SiH₃N(CH₃)₂ on Mo(111) was studied in rev-vdW-DF2 (remark: this method missed its lab check; some starts fell apart, so it may be short-lived), where its adsorption energy (negative if bound) equals -2.28 eV and its formation energy (against CH4(g), NH3(g), SiH4(g) and H2(g)) equals -0.66 eV.